crystal  symmetry  method  result
CaGe2AsP  P2/m  rVV10  mean distance from P to its 3 nearest neighbours 2.558 Å; mean distance from As to its 3 nearest neighbours 2.637 Å
SbGa3P3As  R3m  OFR2  volume 23 Å³/atom